DFT results

[DFT-PBEsol] BiSbI₆, freestanding sheet (remark: doubtful: the cell and its end members may not have kept one structure): mixing energy relative to isostructural BiI₃ and SbI₃ sheets = 0.392 meV per atom